| Compound | Symmetry | System | Method | Calculated band gap Eg [eV] |
|---|---|---|---|---|
| antifluorite Li2Se | - | +0.5% isotropic strain within the (110) plane | PBE | 2.96 |
| TaWCSi | R3m | cell parameters taken from TaNbCSi | PBE | 0.00 |